Al–ligand bond cleavage on Al-terminated γ-TiAl(110) (Al(CH₃CH(CH₂)CH₃)2Br* → Al(CH₃CH(CH₂)CH₃)Br* + CH₃CH(CH₂)CH₃*) / harmonic transition-state theory on RPBE//rev-vdW-DF2 / lg(k_fwd/s⁻¹) at 200 °C 12.6 / lg(k_fwd/s⁻¹) at 300 °C 12.7 / lg(k_fwd/s⁻¹) at 400 °C 12.7 / log10 of the reverse reaction rate per site in s⁻¹ at unit coverages and 300 °C 8.0 / log₁₀ of the surface reaction probability per collision from the gas phase at 300 °C -5.8
the reaction Mo(CO)* → Mo* + CO* on Si-terminated hexagonal MoSi2(10-11) / harmonic transition-state theory on r²SCAN+rVV10//rev-vdW-DF2 (remark: the same calculation in rev-vdW-DF2 missed its lab check on barriers; an earlier saddle may be higher) / lg(k_fwd/s⁻¹) at 200 °C -1.3 / lg(k_fwd/s⁻¹) at 300 °C 1.1 / lg(k_fwd/s⁻¹) at 400 °C 2.8 / log10 of the reverse reaction rate per site in s⁻¹ at unit coverages and 300 °C 5.2